{"formula": "Ba7AgBi2O2", "sg": "I4/mmm", "xc": "r2SCAN+rVV10", "density of states at the Fermi level [per eV per atom]": 0.16}
{"formula": "Rh4PtGa5", "sg": "P4/mmm, no. 123", "xc": "r2SCAN", "absorptive part of the interband relative permittivity at 0.5 eV": 58, "absorptive part of the interband relative permittivity at 0.75 eV": 39, "absorptive part of the interband relative permittivity at 1 eV": 25, "absorptive part of the interband relative permittivity at 1.25 eV": 21, "absorptive part of the interband relative permittivity at 1.5 eV": 16, "absorptive part of the interband relative permittivity at 2 eV": 12}
{"formula": "(N2H5)4(P4O12)", "sg": "P-1, no. 2", "xc": "r2SCAN+rVV10", "calculated minimum vertical gap between the valence and conduction bands [eV]": 5.70}
{"formula": "BaAgScTe2Se", "sg": "Cmcm, no. 63", "xc": "r2SCAN+rVV10", "dE_g/dP [meV/GPa]": -46.6, "calculated derivative of the band gap with respect to ln V [eV]": 2.20, "calculated dE_g^dir/d ln V [eV]": 1.57, "modulus of hydrostatic compression [GPa]": 47.3}